DFT results

harmonic transition-state theory on optB88-vdW//rev-vdW-DF2 predicts that the reaction CH2CHCHCO* + O* → CHCHCHCO* + OH* on Ru(0001) (remark: the same calculation in rev-vdW-DF2 missed its lab check on barriers) has a 200 °C forward rate constant per site at unit coverages, log10(k/s⁻¹) of -4.3, a 300 °C forward rate constant per site at unit coverages, log10(k/s⁻¹) of -1.2, a 400 °C forward rate constant per site at unit coverages, log10(k/s⁻¹) of 0.9 and a 300 °C reverse rate constant per site at unit coverages, log10(k/s⁻¹) of 2.3. harmonic transition-state theory on rev-vdW-DF2 gives the formation of Rh(CH₃C(O)CHC(CH₂)O)(acac)* and H* from Rh(acac)2* on Rh(111) (acac: acetylacetonate) (remark: this method missed its lab check on barriers) a log10(k1/s⁻¹), forward step, T = 200 °C of 10.5, a log10(k1/s⁻¹), forward step, T = 300 °C of 11.1, a log10(k1/s⁻¹), forward step, T = 400 °C of 11.5 and a 300 °C reverse rate constant per site at unit coverages, log10(k/s⁻¹) of 6.5. harmonic transition-state theory on rev-vdW-DF2 predicts that the reaction Pt(CO)* → Pt* + CO* on Si-terminated PtSi(011) (axes b < a < c) (remark: this method missed its lab check on barriers) has a log10(k1/s⁻¹), forward step, T = 200 °C of -3.3, a log10(k1/s⁻¹), forward step, T = 300 °C of -0.5, a log10(k1/s⁻¹), forward step, T = 400 °C of 1.4 and a 300 °C reverse rate constant per site at unit coverages, log10(k/s⁻¹) of 11.7. harmonic transition-state theory on RPBE//rev-vdW-DF2 predicts that the reaction CH₃C(CH₂)NC(CH₃)NC(CH₂)CH₂(a) → CH₂C(CH₂)NC(CH₃)NC(CH₂)CH₂(a) + H(a) on δ-Ni₂Si(100), Ni termination, b < a < c axis convention has a log10(k1/s⁻¹), forward step, T = 200 °C of 4.6, a log10(k1/s⁻¹), forward step, T = 300 °C of 6.0, a log10(k1/s⁻¹), forward step, T = 400 °C of 7.0 and a 300 °C reverse rate constant per site at unit coverages, log10(k/s⁻¹) of 8.6. harmonic transition-state theory on r2SCAN+rVV10//rev-vdW-DF2 predicts that the elementary step AlH* → Al* + H* on the Al-terminated (110) surface of Al₃Ta (remark: the same calculation in rev-vdW-DF2 missed its lab check on barriers) has a log10(k1/s⁻¹), forward step, T = 200 °C of 12.5, a log10(k1/s⁻¹), forward step, T = 300 °C of 12.7, a log10(k1/s⁻¹), forward step, T = 400 °C of 12.7 and a 300 °C reverse rate constant per site at unit coverages, log10(k/s⁻¹) of 11.2. harmonic transition-state theory on RPBE//rev-vdW-DF2 predicts that the MoSi₂(101̄1) surface reaction CHNH* → HCN* + H* (hexagonal crystal structure, Si-terminated slab) has a log10(k1/s⁻¹), forward step, T = 200 °C of 2.0, a log10(k1/s⁻¹), forward step, T = 300 °C of 4.0, a log10(k1/s⁻¹), forward step, T = 400 °C of 5.4 and a 300 °C reverse rate constant per site at unit coverages, log10(k/s⁻¹) of 4.5. harmonic transition-state theory on optB88-vdW//rev-vdW-DF2 gives the reaction MoH2(EtCp)2* → MoH2(cyclo[C(CHCH3)CHCHCHCH])(EtCp)* + H* on Mo(110) (remark: the same calculation in rev-vdW-DF2 missed its lab check on barriers; it probably has a faster way to split) a log10(k1/s⁻¹), forward step, T = 200 °C of 10.2, a log10(k1/s⁻¹), forward step, T = 300 °C of 10.7, a log10(k1/s⁻¹), forward step, T = 400 °C of 11.0, a 300 °C reverse rate constant per site at unit coverages, log10(k/s⁻¹) of 4.3 and a log10 of the reaction probability per gas-surface collision at 300 °C of 0.0. harmonic transition-state theory on optB88-vdW//rev-vdW-DF2 predicts that the reaction Ir(acac)(CO)2* + H* → Ir(CO)2* + Hacac* on Ir(211) (Hacac: acetylacetone (enol), acac: acetylacetonate) (remark: the same calculation in rev-vdW-DF2 missed its lab check on barriers) has a 200 °C forward rate constant per site at unit coverages, log10(k/s⁻¹) of -6.4, a 300 °C forward rate constant per site at unit coverages, log10(k/s⁻¹) of -2.9, a 400 °C forward rate constant per site at unit coverages, log10(k/s⁻¹) of -0.4 and a 300 °C reverse rate constant per site at unit coverages, log10(k/s⁻¹) of -1.7. harmonic transition-state theory on r2SCAN+rVV10//rev-vdW-DF2 gives Ni(cyclo[CCHCHCHCH])* → Ni* + cyclo[CCHCHCHCH]* on Al/Ni-terminated NiAl(110) (remark: the same calculation in rev-vdW-DF2 missed its lab check on barriers; no saddle was found on the path) a log10(k1/s⁻¹), forward step, T = 200 °C of 3.0, a log10(k1/s⁻¹), forward step, T = 300 °C of 5.0, a log10(k1/s⁻¹), forward step, T = 400 °C of 6.4 and a 300 °C reverse rate constant per site at unit coverages, log10(k/s⁻¹) of 10.8. harmonic transition-state theory on RPBE//rev-vdW-DF2 gives *CH₃CH(CH₃)NCHCHNC(CH₃)CH₃ → *CH₃CH(CH₃)NCHCHNC(CH₂)CH₃ + *H on the Ni/Si-terminated NiSi(111) facet (remark: the surface itself rearranges) a log10(k1/s⁻¹), forward step, T = 200 °C of 6.0, a log10(k1/s⁻¹), forward step, T = 300 °C of 7.2 and a log10(k1/s⁻¹), forward step, T = 400 °C of 8.1. harmonic transition-state theory on optB88-vdW//rev-vdW-DF2 predicts that the surface reaction AlHI₂_ads → AlHI_ads + I_ads on single-crystal Cu(111) (remark: the same calculation in rev-vdW-DF2 missed its lab check on barriers) has a log10(k1/s⁻¹), forward step, T = 200 °C of 11.8, a log10(k1/s⁻¹), forward step, T = 300 °C of 11.9, a log10(k1/s⁻¹), forward step, T = 400 °C of 12.0 and a log10 of the reaction probability per gas-surface collision at 300 °C of 0.0. harmonic transition-state theory on optB88-vdW//rev-vdW-DF2 predicts that the reaction CNH* → CN* + H* on Si-terminated C54-TiSi2(111) (remark: the same calculation in rev-vdW-DF2 missed its lab check on barriers; the surface itself rearranges) has a log10(k1/s⁻¹), forward step, T = 200 °C of 3.6, a log10(k1/s⁻¹), forward step, T = 300 °C of 5.3, a log10(k1/s⁻¹), forward step, T = 400 °C of 6.5 and a 300 °C reverse rate constant per site at unit coverages, log10(k/s⁻¹) of 4.0. harmonic transition-state theory on r2SCAN+rVV10//rev-vdW-DF2 predicts that the breakup of surface-bound TiNI₃ into surface-bound TiI₃ and N fragments on (100)-oriented, N/Ti-terminated TiN (remark: the same calculation in rev-vdW-DF2 missed its lab check on barriers) has a log10(k1/s⁻¹), forward step, T = 200 °C of -20.7, a log10(k1/s⁻¹), forward step, T = 300 °C of -14.7, a log10(k1/s⁻¹), forward step, T = 400 °C of -10.5 and a 300 °C reverse rate constant per site at unit coverages, log10(k/s⁻¹) of 7.7. harmonic transition-state theory on optB88-vdW//rev-vdW-DF2 predicts that the SiH₃CH₃* → CH₃* + SiH₃* step on Si-terminated RhSi(011), MnP prototype, with b < a < c (remark: the same calculation in rev-vdW-DF2 missed its lab check on barriers) has a log10(k1/s⁻¹), forward step, T = 200 °C of -6.6, a log10(k1/s⁻¹), forward step, T = 300 °C of -3.3, a log10(k1/s⁻¹), forward step, T = 400 °C of -0.9, a 300 °C reverse rate constant per site at unit coverages, log10(k/s⁻¹) of -11.7 and a log10 of the reaction probability per gas-surface collision at 300 °C of -15.1. harmonic transition-state theory on RPBE//rev-vdW-DF2 predicts that the formation of Mo(NH₂)* and HF* from Mo(NH₂)F* and H* on the (001) facet of β-Mo₂N terminated by both molybdenum and nitrogen (remark: the saddle is only one stage's, and another may be higher; DFT didn't follow the whole path) has a 200 °C forward rate constant per site at unit coverages, log10(k/s⁻¹) of -9.6, a 300 °C forward rate constant per site at unit coverages, log10(k/s⁻¹) of -5.4, a 400 °C forward rate constant per site at unit coverages, log10(k/s⁻¹) of -2.4 and a 300 °C reverse rate constant per site at unit coverages, log10(k/s⁻¹) of 13.1. harmonic transition-state theory on RPBE//rev-vdW-DF2 gives the elementary step SiClF* + * → SiF* + Cl* on Mo₃Si(110) with Si termination a log10(k1/s⁻¹), forward step, T = 200 °C of 9.4, a log10(k1/s⁻¹), forward step, T = 300 °C of 10.0, a log10(k1/s⁻¹), forward step, T = 400 °C of 10.4 and a 300 °C reverse rate constant per site at unit coverages, log10(k/s⁻¹) of 10.4. harmonic transition-state theory on rev-vdW-DF2 gives the elementary step SiBr₃N(CH₃)₂* + * → SiBr₂N(CH₃)₂* + Br* on NbSi₂(101̄2) with Si termination (remark: this method missed its lab check on barriers) a log10(k1/s⁻¹), forward step, T = 200 °C of 8.5, a log10(k1/s⁻¹), forward step, T = 300 °C of 9.3, a log10(k1/s⁻¹), forward step, T = 400 °C of 9.9, a 300 °C reverse rate constant per site at unit coverages, log10(k/s⁻¹) of -4.9 and a log10 of the reaction probability per gas-surface collision at 300 °C of -2.6. harmonic transition-state theory on RPBE//rev-vdW-DF2 predicts that the surface reaction WOF₂_ads → WF₂_ads + O_ads on single-crystal W(110) (remark: the barrier may be too low, as DFT didn't follow the whole path) has a log10(k1/s⁻¹), forward step, T = 200 °C of 7.6, a log10(k1/s⁻¹), forward step, T = 300 °C of 8.4, a log10(k1/s⁻¹), forward step, T = 400 °C of 9.0, a 300 °C reverse rate constant per site at unit coverages, log10(k/s⁻¹) of 5.1 and a log10 of the reaction probability per gas-surface collision at 300 °C of 0.0. harmonic transition-state theory on RPBE//rev-vdW-DF2 predicts that the elementary step AlCl₄* + * → AlCl₃* + Cl* on RuAl(100) with Al termination has a log10(k1/s⁻¹), forward step, T = 200 °C of 11.1, a log10(k1/s⁻¹), forward step, T = 300 °C of 11.4, a log10(k1/s⁻¹), forward step, T = 400 °C of 11.6 and a 300 °C reverse rate constant per site at unit coverages, log10(k/s⁻¹) of 8.7. harmonic transition-state theory on RPBE//rev-vdW-DF2 gives the elementary step SiHCl₂* + * → SiHCl* + Cl* on TaSi₂(101̄2) with Si termination a log10(k1/s⁻¹), forward step, T = 200 °C of 9.4, a log10(k1/s⁻¹), forward step, T = 300 °C of 10.0, a log10(k1/s⁻¹), forward step, T = 400 °C of 10.3 and a 300 °C reverse rate constant per site at unit coverages, log10(k/s⁻¹) of 6.4. harmonic transition-state theory on r2SCAN+rVV10//rev-vdW-DF2 predicts that SiI₃N(C(CH₃)(NCH(CH₃)₂))(CH(CH₃)₂)* → iPr-amd* + SiI₃* on the Co/Si-terminated CoSi(100) surface (iPr-amd: N,N'-diisopropylacetamidinate) (remark: the same calculation in rev-vdW-DF2 missed its lab check on barriers; an adsorbate has partly split; a lower, chelated state may have been missed; only an estimate, as no saddle converged; the slab's lower magnetic state isn't used) has a log10(k1/s⁻¹), forward step, T = 200 °C of -8.3, a log10(k1/s⁻¹), forward step, T = 300 °C of -4.5 and a log10(k1/s⁻¹), forward step, T = 400 °C of -1.9. harmonic transition-state theory on optB88-vdW//rev-vdW-DF2 predicts that the reaction Al(CH3)(Cp)* → Al(Cp)* + CH3* on Al-terminated θ-CuAl2(001) (remark: the same calculation in rev-vdW-DF2 missed its lab check on barriers; a bond is so stretched that an adsorbate may be little more than its pieces; the barrier may be far too high, as the path may not begin at the reactant's lowest pose; the path may not begin at the reactant's pose) has a log10(k1/s⁻¹), forward step, T = 200 °C of 7.4, a log10(k1/s⁻¹), forward step, T = 300 °C of 8.6 and a log10(k1/s⁻¹), forward step, T = 400 °C of 9.4. harmonic transition-state theory on optB88-vdW//rev-vdW-DF2 predicts that *Sc(C₂H₅)Br₂ → *Sc(C₂H₄)Br₂ + *H on the Al/Sc-terminated Al₃Sc(111) facet (remark: the same calculation in rev-vdW-DF2 missed its lab check on barriers; the barrier may be too low, as DFT didn't follow the whole path) has a log10(k1/s⁻¹), forward step, T = 200 °C of 5.7, a log10(k1/s⁻¹), forward step, T = 300 °C of 7.0, a log10(k1/s⁻¹), forward step, T = 400 °C of 7.9 and a 300 °C reverse rate constant per site at unit coverages, log10(k/s⁻¹) of 7.6. harmonic transition-state theory on r2SCAN+rVV10//rev-vdW-DF2 predicts that the elementary step WBr₅(ads) + Si(ads) → WBr₄(ads) + SiBr(ads) on tetragonal WSi₂(112) with Si termination (remark: the same calculation in rev-vdW-DF2 missed its lab check on barriers; further bonds break past the saddle) has a 200 °C forward rate constant per site at unit coverages, log10(k/s⁻¹) of 3.6, a 300 °C forward rate constant per site at unit coverages, log10(k/s⁻¹) of 5.1 and a 400 °C forward rate constant per site at unit coverages, log10(k/s⁻¹) of 6.2.